Calculations on LaAu3Zn2 (space group Cmcm) with DFT-r2SCAN yield a bulk modulus of 85 GPa.

Calculations on AgZn3InS5 (space group P1) with r2SCAN+U, scaled to measurement yield an energy of Mn²⁺'s emission from r2SCAN+U of 2.10 eV.